DFT results

r²SCAN+rVV10 with HSE06 band edges gives Sb on Cd's site in Mg3CdTe4 [P-43m] (an ordered alloy) (remark: a charge may not be stable) a highest stable charge q of 2 e.
DD-RSH-CAM gives Ru<sub>Mg</sub> in cubic ordered Mg<sub>0.25</sub>Zn<sub>0.75</sub>Se [P-43m] (ordered phase of the alloy) a highest stable charge q of 2 e and a q<sub>min</sub> (lowest stable charge state) of -1 e.
HSE06 hybrid DFT gives interstitial Li in BiSbTe3 [P2/m] (an ordered alloy) (remark: a lower state may be missing; this method missed its lab check) a highest stable charge q of 1 e and a q<sub>min</sub> (lowest stable charge state) of 0.00 e.
HSE06 hybrid DFT predicts that N<sub>i</sub> in antimonselite (antimony selenide) (remark: a lower state may be missing; a further charge may be stable; this method missed its lab check) has a highest stable charge q of 3 e and a q<sub>min</sub> (lowest stable charge state) of -3 e.
HSE06 hybrid DFT gives Br on Se's site in MgZnSe2 [P-4m2] (an ordered alloy) (remark: this method missed its lab check) a highest stable charge q of 1 e and a q<sub>min</sub> (lowest stable charge state) of 0.00 e.
HSE06 hybrid DFT predicts that As<sub>O</sub> in ordered Hf<sub>0.5</sub>Zr<sub>0.5</sub>O<sub>2</sub> [P-1] (ordered alloy, 2i site coordinated by 1 Hf, 2 Zr and 1 O, mean distance 2.20 Å) (remark: a further charge may be stable; not checked against measurements) has a highest stable charge q of 7 e.
HSE06 hybrid DFT predicts that Si<sub>Al</sub> in cubic ordered Ga<sub>0.75</sub>Al<sub>0.25</sub>P [P-43m] (ordered phase of the alloy) (remark: this method missed its lab check) has a highest stable charge q of 1 e and a q<sub>min</sub> (lowest stable charge state) of 0.00 e.
DD-RSH-CAM predicts that Bi on S's site in stibnite Sb2S3 [Pnma] (on the 4c site with 3 Sb neighbours at a mean 2.75 Å) (remark: a charge may not be stable; a further charge may be stable; this method missed its lab check) has a highest stable charge q of 7 e.
r²SCAN with HSE06 band edges predicts that Li on Ba's site in rhombohedral BaTiO3 [R3m] (remark: a further charge may be stable; this method missed its lab check) has a highest stable charge q of 3 e and a q<sub>min</sub> (lowest stable charge state) of -1 e.
r²SCAN with HSE06 band edges gives Ir<sub>Sc</sub> in cubic scandium oxide (at the 8a Wyckoff position with 6 O nearest neighbours, average distance 2.12 Å) (remark: a further charge may be stable) a highest stable charge q of 3 e and a q<sub>min</sub> (lowest stable charge state) of -4 e.
HSE06 hybrid DFT predicts that Ta<sub>Bi</sub> in paraguanajuatite (bismuth selenide) (remark: a further charge may be stable; this method missed its lab check) has a highest stable charge q of 2 e and a q<sub>min</sub> (lowest stable charge state) of 0.00 e.
HSE06 hybrid DFT predicts that K on Li's site in ferroelectric LiNbO3 [R3c] (remark: the carriers may be the host's own; a charge may not be stable; a further charge may be stable) has a highest stable charge q of 4 e.